At the PBEsol level, a substitutional titanium impurity at the tantalum site in Ru₅Nb₂Ta in Pbam, No. 55 (substituted fraction x = 1/4) shows a near-Fermi-level density of states (DOS, window half-width ≈ 0.4 eV) of 0.601 states/eV per atom. According to optPBE-vdW, the (0 1 0) face of ZrRb₂Cl₄Br₂ in C2/m, No. 12 (7.2 Å thin film) has an electron affinity of 3.8 eV. At the TASK level, a neutral tin antisite on the indium site in MoSnIn₂O₈ in Cmmm, No. 65 (supercell of 24 atoms) shows a net spin magnetisation per cell of 1 μ_B and a maximum site-projected spin moment of 0.749 μ_B. According to r2SCAN, a neutral lanthanum antisite on the yttrium site in AlGaYLa in F-43m, No. 216 (supercell of 32 atoms) has a near-Fermi-level density of states (DOS, window half-width ≈ 0.4 eV) of 0.438 states/eV per atom. According to HSE06, the (1 0 0) face of MnNb₂Si₂ in P4/mbm, No. 127 (12.6 Å thin film) (remark: not the ground state) has a calculated bandgap of 0.0 eV. According to rev-vdW-DF2, an isolated sheet of ordered Sb₂S₀.₅Te₂.₅ has a calculated max. energy gap near E_F of 0.701 eV and a calculated E_LUMO − E_HOMO of 0.701 eV. According to PET-MAD-S 1.6 (machine-learned potential), a substitutional lead impurity at the antimony site in AgSrBaSb in F-43m, No. 216 (substituted fraction x = 1/8) has a substitution energy E_sub of 1.0 eV. At the PBEsol level, a neutral vacant copper site (site 1 of 4) in In₃Cu₈Mg in P3m1, No. 156 (36-atom simulation cell, with respect to the elemental phases) shows a ΔE_f of 1.0 eV. At the r2SCAN level, the (11-20) face of ordered CdSe₀.₇₅Te₀.₂₅ in R3m, No. 160 (4.4 Å thin film) shows a specific surface energy of 0.3 J/m2. At the PBEsol level, RhNb₄ in R-3m, No. 166 shows a near-Fermi-level density of states (DOS, window half-width ≈ 0.2 eV) of 0.838 states/eV per atom, an arithmetic mean of the Voigt and Reuss shear moduli of 73.56 GPa, an E_Hill of 197.3 GPa, an elastic constant C11 of 297.4 GPa, an elastic constant C12 of 157.2 GPa and an elastic constant C13 of 162.2 GPa. At the HSE03 level, WScRa₂O₆ in Fm-3m, No. 225 shows a near-Fermi-level density of states (DOS, window half-width ≈ 0.4 eV) of 0.264 states/eV per atom. At the N12 level, Pt₃Nb₂ in C2/m, No. 12 shows a near-Fermi-level density of states (DOS, window half-width ≈ 0.4 eV) of 0.668 states/eV per atom. At the vdW-DF-cx level, a (100) film of CaFe2SiP (about 8 Å thick) shows a net magnetic moment μ of 0.3 μB per atom. According to HSE06, a neutral vacant cobalt site in CoCNO₂H₅Cl₂ in C2/c, No. 15 (supercell of 48 atoms) has a calculated E_LUMO − E_HOMO of 2.017 eV, a net spin magnetisation per cell of 11 μ_B and a maximum site-projected spin moment of 3.071 μ_B. According to r2SCAN, the (11-20) surface of ZrCuGa in P-6m2 (6.2 Å film) has a calculated bandgap of 0.0 eV. At the HSE06 level, the (11-20) surface of KLiMnCl6 in P312 (6.2 Å film) shows an electron affinity of 5.8 eV. At the rMS-RPBEl level, an isolated sheet of BiSb₅Se₆Te₃ in Cm, No. 8 (2-layer stack) shows an IP of 5.2 eV. At the optB88-vdW level, a neutral C interstitial in Ti6GaSn2 in P31m (27-atom cell, from the pure elements) (remark: doubtful: it includes the strain energy of another functional's geometry) shows a ΔE_f of -0.6 eV. At the LDA level, Ca₂AsH in P4/nmm, No. 129 shows a conduction-band effective mass of 0.57 m_0. At the MACE-MPA-0 (machine-learned potential) level, InScSi₂O₇ in C2, No. 5 shows a θ_D^el of 577.7 K. At the PBEsol level, Sc2GaSn3 in I41/amd shows a compression modulus of 74 GPa. At the PBEsol+DMFT level, the (11-20) face of Al₄NiCo₂ in R3m, No. 160 (4.1 Å thin film) shows a maximum long-time d-shell magnetic moment in the paramagnetic phase of 0.999 μ_B, a largest equal-time local magnetic moment of any d shell of 1.586 μ_B and a quasiparticle mass renormalisation of 2.863. According to optPBE-vdW, a substitutional germanium impurity at the aluminum site in Al₂SrSe₄ in Cccm, No. 66 (substituted fraction x = 1/16) (remark: doubtful: it includes the strain energy of another functional's geometry) has a substitution energy E_sub of 2.5 eV. According to PBEsol, the (0 1 0) face of Na₃Fr₂I₅ in C2/m, No. 12 (7.4 Å thin film) has an IP of 5.0 eV. According to r2SCAN, a neutral vanadium antisite on the ruthenium site in RuV₇ in Im-3m, No. 229 (Ru-rich limit, 32-atom supercell) has a ΔE_f of 1.5 eV. At the HISS level, the (10-10) face of In₃Ir₂Sc₃ in P-62m, No. 189 (19.2 Å thin film) shows a work function Φ of 3.6 eV. According to MACE-MPA-0 (machine-learned potential), the (1 0 0) face of AlIn₂NAs₂ in I-4m2, No. 119 (7.9 Å thin film) has a specific surface energy of 0.5 J/m2. According to PBEsol, FeLiCs₂Cl₆ in Fm-3m, No. 225 (remark: not the ground state) has a volume per atom of 25 Å^3/atom. According to MS1, a neutral vacant tellurium site (site 1 of 3) in Cd₃MgSeTe₃ in Pmm2, No. 25 (32-atom simulation cell, with respect to the elemental phases) (remark: doubtful: it includes the strain energy of another functional's geometry) has a ΔE_f of 2.7 eV. At the HSE06 level, a neutral vacant manganese site in a sheet of MnMg₂I₆ (supercell of 36 atoms) shows a calculated max. energy gap near E_F of 3.628 eV, a calculated E_LUMO − E_HOMO of 0.141 eV, a net spin magnetisation per cell of 13 μ_B and a maximum site-projected spin moment of 4.621 μ_B. According to optPBE-vdW, Sn₄Ag₉Au₃ in P3m1, No. 156 has a near-Fermi-level density of states (DOS, window half-width ≈ 0.4 eV) of 0.349 states/eV per atom. At the r2SCAN level, the (1 1 0) face of AuURbSe₃ in Cmcm, No. 63 (11.9 Å thin film) shows a maximum site-projected spin moment of 2.146 μ_B.